An Y<sub>Al</sub>-O<sub>N</sub> pair in AlN (aluminium nitride) (charge -1, atom: Y with 4 N at 2.17 to 2.88 Å and 1 O at 2.18 Å, part of the defect) was studied in PBEsol ΔSCF on r2SCAN geometries (remark: such values missed their lab check, which had only other elements), where its Y 3d BE shift referenced to the yttrium-on-aluminum defect with charge 0 equals -1.01 eV.